Simulation summary

formula & symmetry & method & remark & highest-frequency Γ mode without LO–TO splitting [cm^-1] \\
\hline
LuTlTe2 & I4/mcm & DFT-PBEsol & without LO-TO splitting & 158 \\